Calculated properties

r2SCAN+rVV10 run on bare Si(111)-(2×2) surface with adatoms, reaction Al(CH3)3(g) → Al(CH3)2* + CH3* (dissociative adsorption; Al(CH3)2 goes to the Si rest atom and CH3 to the Si adatom) at an adatom and the nearest rest atom (bare Si and bare Si), 1.54 nm² surface cell finished: d(Al-Si) of the new bond, product = 2.46 Å, d(C-Si) of the new bond, product = 1.88 Å